- low quartz (SiO2), B interstitial (B_{i}), charge +1, C1 symmetry, local vibrational mode: the 3rd highest of 3, mainly a stretch of O-B, in a phonon gap: RPBE at r2SCAN's lattice (remark: its lab check passed, but had no case like this; the structure may be metastable in r2SCAN; may lie within the host's longitudinal optical band) harmonic vibrational frequency 891 cm^-1
- Si(100)-(2×1) with the dangling bond of each dimer atom saturated by H, gain peak (mostly the Si-H stretch of SiH bonded to three Si) in the infrared difference spectrum (after less before, reacting groups only, field normal to the surface, 20 cm-1 line width) of the step Si-H* + HfCp(NMe2)3 → Si-Hf(C5H5)(NMe2)2* + HNMe2, supercell cross-section 1.2 nm²: r2SCAN+rVV10 (remark: the product may have lower forms) harmonic frequency 2134 cm^-1
- amorphous Si3N4 with 4.3 NH2 and 4.3 NH per nm², band of the scissor of NH2 bonded to Si (5 modes per cell), 1.2 nm² cell: r2SCAN+rVV10 (remark: such values missed their lab check in r2SCAN+rVV10; one small patch, and a learned potential made the glass) mean harmonic wavenumber weighted by IR intensity 1554 cm^-1, harmonic vibrational frequency upon H-to-D isotopic substitution 1164 cm^-1
- GaN, H–As complex (H_{i}–As_{N}), charge +1, Cs symmetry, local vibrational mode: the 2nd highest of 4, a bend or wag of H across its bond to N: PBEsol at r2SCAN's lattice vibrational wavenumber in the harmonic approximation using a cell with 72 sites and a single k point 1181 cm^-1